DFT results

Compound, Space group, System, Theory, Remark, Result, experiment
Hf2Ti5N7, C2/m, -, r2SCAN+rVV10, -, density of states within about 0.4 eV of the Fermi level 0.385 states/eV per atom, -
TaW₃Mo₂, Cm, "Zr at the Ta position (Zr_Ta), doped with 25% zirconium", optB88-vdW, "doubtful: the average over energy may be far from the value at the Fermi level itself, and can even change the other way", density of states within about 0.4 eV of the Fermi level 0.469 states/eV per atom, -
Ir, -, "(111) surface plane, 11.2 Å thick film", DFT (PBE), -, computed band gap 0.00 eV, "bulk Ir (fcc, Fm-3m): band gap = 0 eV (a metal, no gap)"
ordered CuIn₀.₅Al₁.₅, Fmm2, "(110) surface plane, 4.3 Å thick film", DFT (PBE), -, surface energy 0.89 J/m², -